Simulation summary

We ran DFT (r2SCAN) on an In atom (bonded to 5 O and 1 H; to 6 O without the defect; 1.98 Å from the defect) at an O vacancy holding two H (charge +2; as one H on metal and a hydroxyl; the missing O was bonded to 1 In and 2 Ga; nearest metals Ga at 1.9 Å, In at 2.2 Å, Ga at 2.5 Å, Ga at 2.8 Å and Ga at 3.6 Å) in amorphous indium-gallium oxide (1:2 In:Ga) (remark: such values missed their lab check, which had only other elements; a learned potential made the glass) and found that its ¹¹⁵In quadrupolar coupling constant C_Q is -126 MHz and its asymmetry parameter η of the electric field gradient tensor is 0.49.

We ran HSE06 on r2SCAN geometries on an In atom (bonded to 6 O; 3.88 Å from the defect) at an O vacancy (charge 0; the missing O was bonded to 1 In and 2 Ga; nearest metals Ga at 1.5 Å, In at 2.1 Å, Ga at 2.1 Å, In at 3.0 Å and In at 3.5 Å) in amorphous indium-gallium oxide (2:1 In:Ga) (remark: such values missed their lab check, which had only other elements; a learned potential made the glass) and found that its ¹¹⁵In quadrupolar coupling constant C_Q is -88 MHz.

We ran HSE06 on r2SCAN geometries on an In atom (bonded to 6 O at 2.14 to 2.26 Å) in amorphous In-Zn oxide (In:Zn = 5:1) (defect-free, quenched sample 7) (remark: such values missed their lab check, which had only other elements; a learned potential made the glass) and found that its ¹¹⁵In quadrupolar coupling constant C_Q is 104 MHz.

When an In atom (with a share of the trapped electrons; neighbours O at 2.08, 2.09, 2.15 and 2.47 Å; nearest metal In at 2.82 Å; 4.18 Å from the defect) at interstitial H (charge -1; as a hydroxyl; nearest metals In at 2.5 Å, In at 2.6 Å, In at 2.8 Å, In at 2.9 Å and In at 3.3 Å) in amorphous In2O3 is calculated with LAK on r2SCAN geometries (remark: such values missed their lab check, which had only other elements; a learned potential made the glass; it may ionize in a larger cell; metals trap two of the electrons, and in HSE06 such forms are almost never as stable as charge +1; the sign means little, as η is near 1), the ¹¹⁵In quadrupolar coupling constant C_Q is 184 MHz and the asymmetry parameter η of the electric field gradient tensor is 0.90.

When an In atom (bonded to 6 O; 3.65 Å from the defect) at an O vacancy (charge 0; the missing O was bonded to 2 Ga and 1 Zn; nearest metals Ga at 1.5 Å, Ga at 1.5 Å, Zn at 2.0 Å, Ga at 2.9 Å and Zn at 3.5 Å) in amorphous mixed oxide of indium, gallium and zinc in the atomic proportions 1:3:2 is calculated with DFT (r2SCAN) (remark: such values missed their lab check, which had only other elements; a learned potential made the glass), the ¹¹⁵In quadrupolar coupling constant C_Q is 115 MHz and the asymmetry parameter η of the electric field gradient tensor is 0.76.

When an In atom (bonded to 5 O; to 6 O without the defect; 2.45 Å from the defect) at an O vacancy holding two H (charge +2; as one H on metal and a hydroxyl; the missing O was bonded to 4 In; nearest metals In at 1.9 Å, In at 2.0 Å, In at 2.4 Å, In at 2.6 Å and In at 3.3 Å) in amorphous indium-zinc oxide (2:1 In:Zn) is calculated with LAK on r2SCAN geometries (remark: such values missed their lab check, which had only other elements; a learned potential made the glass; includes a lasting rearrangement of the glass), the ¹¹⁵In quadrupolar coupling constant C_Q is 268 MHz.

We ran LAK on r2SCAN geometries on an In atom (bonded to 6 O; to 5 O without the defect; 3.54 Å from the defect) at interstitial H (charge -1; as H on metal; nearest metals In at 1.8 Å, In at 3.0 Å, Ga at 3.1 Å, Ga at 3.2 Å and Ga at 3.2 Å) in amorphous mixed oxide of indium, gallium and zinc in the atomic proportions 1:4:1 (remark: such values missed their lab check, which had only other elements; a learned potential made the glass; usually not the lowest form at this charge; includes a lasting rearrangement of the glass) and found that its ¹¹⁵In quadrupolar coupling constant C_Q is -206 MHz.

When an In atom (bonded to 6 O; to 5 O without the defect; 2.75 Å from the defect) at interstitial H (charge -1; as a hydroxyl; nearest metals Ga at 2.6 Å, Ga at 2.7 Å, In at 2.7 Å, In at 2.8 Å and In at 3.2 Å) in amorphous In-Ga-Zn oxide (In:Ga:Zn = 3:1:1) is calculated with DFT (r2SCAN) (remark: such values missed their lab check, which had only other elements; a learned potential made the glass; metals trap two of the electrons, and in HSE06 such forms are almost never as stable as charge +1), the ¹¹⁵In quadrupolar coupling constant C_Q is -145 MHz and the asymmetry parameter η of the electric field gradient tensor is 0.43.